DFT results

Task: estimate the r2SCAN result for ScMnNiPt (space group F$\bar{4}$3m, #216).
Answer: frequency of the lowest Γ-point optical mode (negative values denote imaginary frequencies) 114.0 1/cm